Computed values

Q: What does RPBE//rev-vdW-DF2 give for the reaction Ru(C2H5)Cp(CO)2* + H* → RuCp(CO)2* + C2H6* on Ru(10-11) (remark: the barrier may be far too high, as the path may not begin at the reactant's lowest pose)?
A: The activation barrier from reactants adsorbed at infinite separation is 1.46 eV.

Q: What does r2SCAN+rVV10//rev-vdW-DF2 give for the reaction MoO2(acac)2* + O* → MoO2(CH3C(O)CHC(CH2)O)(acac)* + OH* on Mo(321) (acac: acetylacetonate) (remark: the same calculation in rev-vdW-DF2 missed its lab check; the barrier may be far too high, as the path may not begin at the reactant's lowest pose)?
A: The activation barrier from reactants adsorbed at infinite separation is 1.56 eV.

Q: What does optB88-vdW//rev-vdW-DF2 give for the reaction Rh(MeCp)(chd)* + O* → Rh(cyclo[C(CH2)CHCHCHCH])(chd)* + OH* on Rh(111) precovered with 7.6 O per nm² (1.57 nm² cell, chd: 1,3-cyclohexadiene) (remark: the same calculation in rev-vdW-DF2 missed its lab check on clean surfaces' barriers; includes a transfer of charge that depends on the cell, and is probably overstated; the layer has a lower arrangement that the search missed; the layer rearranges into a higher form than its reference, and a lower one may exist; the search may have missed a lower arrangement of the layer)?
A: The activation barrier from reactants adsorbed at infinite separation is 1.15 eV.

Q: What does optB88-vdW//rev-vdW-DF2 give for the surface reaction CH2CH(ads) + O(ads) → C2H2(ads) + OH(ads) on Ir(100) (remark: the same calculation in rev-vdW-DF2 missed its lab check)?
A: The activation barrier from reactants adsorbed at infinite separation is 0.89 eV.